Simulation summary

According to DD-r2SCAN, Hg<sub>Si</sub> in zinc-blende Si<sub>0.5</sub>Ge<sub>0.5</sub> (an ordered alloy, net spin 2 μB at charge 0 and 1 μB at charge -1) (remark: the spin is unsure; from an extrapolated curve; such barriers missed their lab check, and real ones can be far lower) has a height of the crossing point above the initial-state minimum in the configuration coordinate diagram, electron capture at q = 0 of 1.79 eV and a ΔE<sub>b</sub> for hole capture, q = -1 (classical, from potential energy curves along the configuration coordinate) of 0.49 eV.
At the HSE06 level, Te<sub>O</sub> in baddeleyite (ZrO<sub>2</sub>) (on the O site with 3 Zr neighbours at a mean 2.09 Å, net spin 0 μB at charge +8 and 1 μB at charge +7) (remark: it has rearranged away from the named sites; one charge is never the lowest (negative U); an unsure charge correction; one vibration describes it poorly; the host also self-traps holes; such barriers missed their lab check, and real ones can be far lower) shows a ΔE<sub>b</sub> for hole capture, q = +7 (classical, from potential energy curves along the configuration coordinate) of 0.04 eV and a nonradiative hole capture barrier in the Marcus approximation, charge state +7 before capture of 0.01 eV.
According to HISS, V<sub>Al</sub> in alpha-Al<sub>2</sub>O<sub>3</sub> (R-3c, no. 167) (net spin 2 μB at charge -1 and 1 μB at charge -2, in a metastable form at charge -1) (remark: from an extrapolated curve; such barriers missed their lab check, and real ones can be far lower) has a ΔE<sub>b</sub> for hole capture, q = -2 (classical, from potential energy curves along the configuration coordinate) of 0.07 eV.
According to DD-r2SCAN, the Al<sub>Ga</sub>–V<sub>O</sub> center in InGaZnO<sub>4</sub> (P2/m, no. 10) (with its cations ordered, on the O site with 1 Ga + 3 In neighbours at a mean 2.15 Å, net spin 0 μB at charge +2 and 1 μB at charge +1) (remark: one charge is never the lowest (negative U); the pair isn't bound at some charges; from an extrapolated curve; such barriers missed their lab check, and real ones can be far lower) has a height of the crossing point above the initial-state minimum in the configuration coordinate diagram, electron capture at q = +2 of 0.02 eV, a Marcus barrier for conduction-band electron capture by the +2 charge state of 0.04 eV and a nonradiative hole capture barrier in the Marcus approximation, charge state +1 before capture of 1.59 eV.
At the HISS level, Si<sub>N</sub> in wurtzite AlN (net spin 1 μB at charge 0 and 0 μB at charge -1) (remark: such barriers missed their lab check, and real ones can be far lower) shows a height of the crossing point above the initial-state minimum in the configuration coordinate diagram, electron capture at q = 0 of 2.05 eV, a Marcus barrier for conduction-band electron capture by the 0 charge state of 2.03 eV and a nonradiative hole capture barrier in the Marcus approximation, charge state -1 before capture of 2.40 eV.
At the HISS level, a vacancy of N next to a vacancy of Si in beta-Si3N4 (P63/m) (on the N site with 3 Si neighbours at a mean 1.73 Å, net spin 1 μB at charge -2 and 0 μB at charge -3) (remark: one charge is never the lowest (negative U); such barriers missed their lab check, and real ones can be far lower) shows a height of the crossing point above the initial-state minimum in the configuration coordinate diagram, electron capture at q = -2 of 1.79 eV, a Marcus barrier for conduction-band electron capture by the -2 charge state of 1.86 eV and a nonradiative hole capture barrier in the Marcus approximation, charge state -3 before capture of 0.97 eV.
At the r²SCAN level, Mn on Hf's site in monoclinic HfO2 (P21/c) (net spin 3 μB at charge 0 and 4 μB at charge -1) (remark: the host also self-traps holes; such barriers missed their lab check, and real ones can be far lower) shows a ΔE<sub>b</sub> for hole capture, q = -1 (classical, from potential energy curves along the configuration coordinate) of 0.13 eV and a nonradiative hole capture barrier in the Marcus approximation, charge state -1 before capture of 0.08 eV.
According to HISS, Cu<sub>C</sub> in diamond (C) (net spin 2 μB at charge +1 and 3 μB at charge 0) (remark: the spin is unsure; from an extrapolated curve; such barriers missed their lab check, and real ones can be far lower) has a ΔE<sub>b</sub> for hole capture, q = 0 (classical, from potential energy curves along the configuration coordinate) of 0.99 eV.
According to HSE06, V<sub>O</sub> in alpha-quartz SiO<sub>2</sub> (net spin 1 μB at charge +1 and 0 μB at charge 0, in a metastable form at charge 0) (remark: one charge is never the lowest (negative U); from an extrapolated curve; such barriers missed their lab check, and real ones can be far lower) has a ΔE<sub>b</sub> for hole capture, q = 0 (classical, from potential energy curves along the configuration coordinate) of 2.06 eV.
At the r²SCAN level, B<sub>i</sub> in 4H-SiC (net spin 0 μB at charge +3 and 1 μB at charge +2, in a metastable form at charge +2) (remark: one vibration describes it poorly; from an extrapolated curve; such barriers missed their lab check, and real ones can be far lower) shows a height of the crossing point above the initial-state minimum in the configuration coordinate diagram, electron capture at q = +3 of 0.03 eV, a Marcus barrier for conduction-band electron capture by the +3 charge state of 0.06 eV and a nonradiative hole capture barrier in the Marcus approximation, charge state +2 before capture of 0.01 eV.
At the r²SCAN level, Cd<sub>i</sub> in diamond cubic Si (net spin 1 μB at charge +1 and 0 μB at charge 0, in a metastable form at charge +1) (remark: one charge is never the lowest (negative U); one vibration describes it poorly; one charge would lose its carrier to a band; such barriers missed their lab check, and real ones can be far lower) shows a ΔE<sub>b</sub> for hole capture, q = 0 (classical, from potential energy curves along the configuration coordinate) of 0.34 eV.
At the r²SCAN level, As<sub>O</sub> in beta-Ga<sub>2</sub>O<sub>3</sub> (on the O site with 3 Ga neighbours at a mean 1.91 Å, net spin 1 μB at charge +2 and 0 μB at charge +1, in a metastable form at charge +1) (remark: one charge is never the lowest (negative U); such barriers missed their lab check, and real ones can be far lower) shows a height of the crossing point above the initial-state minimum in the configuration coordinate diagram, electron capture at q = +2 of 0.09 eV and a Marcus barrier for conduction-band electron capture by the +2 charge state of 0.09 eV.
At the HSE06 level, Fe<sub>Ge</sub> in Ge-I (net spin 5 μB at charge -1 and 4 μB at charge -2) (remark: such barriers missed their lab check, and real ones can be far lower) shows a height of the crossing point above the initial-state minimum in the configuration coordinate diagram, electron capture at q = -1 of 0.51 eV, a Marcus barrier for conduction-band electron capture by the -1 charge state of 0.49 eV, a ΔE<sub>b</sub> for hole capture, q = -2 (classical, from potential energy curves along the configuration coordinate) of 1.52 eV and a nonradiative hole capture barrier in the Marcus approximation, charge state -2 before capture of 1.44 eV.
According to r²SCAN, Ga<sub>i</sub> in wurtzite GaN (net spin 0 μB at charge +3 and 1 μB at charge +2) (remark: from an extrapolated curve; such barriers missed their lab check, and real ones can be far lower) has a height of the crossing point above the initial-state minimum in the configuration coordinate diagram, electron capture at q = +3 of 0.03 eV, a Marcus barrier for conduction-band electron capture by the +3 charge state of 0.03 eV and a nonradiative hole capture barrier in the Marcus approximation, charge state +2 before capture of 0.14 eV.
At the r²SCAN level, V<sub>In</sub> in bixbyite In<sub>2</sub>O<sub>3</sub> (Ia-3, no. 206) (on the In site with 6 O neighbours at a mean 2.18 Å, net spin 1 μB at charge -2 and 0 μB at charge -3, in a metastable form at charge -2) (remark: one charge is never the lowest (negative U); such barriers missed their lab check, and real ones can be far lower) shows a height of the crossing point above the initial-state minimum in the configuration coordinate diagram, electron capture at q = -2 of 0.01 eV and a Marcus barrier for conduction-band electron capture by the -2 charge state of 0.02 eV.
According to r²SCAN, V<sub>O</sub> in sinoite (Si<sub>2</sub>N<sub>2</sub>O) (net spin 0 μB at charge 0 and 1 μB at charge -1) (remark: such barriers missed their lab check, and real ones can be far lower) has a height of the crossing point above the initial-state minimum in the configuration coordinate diagram, electron capture at q = 0 of 0.03 eV and a Marcus barrier for conduction-band electron capture by the 0 charge state of 0.04 eV.
At the r²SCAN level, interstitial Ir in zinc-blende GaAs (F-43m) (net spin 2 μB at charge +1 and 1 μB at charge 0, in a metastable form at charge +1) (remark: the spin is unsure; from an extrapolated curve; such barriers missed their lab check, and real ones can be far lower) shows a ΔE<sub>b</sub> for hole capture, q = 0 (classical, from potential energy curves along the configuration coordinate) of 0.00 eV and a nonradiative hole capture barrier in the Marcus approximation, charge state 0 before capture of 0.00 eV.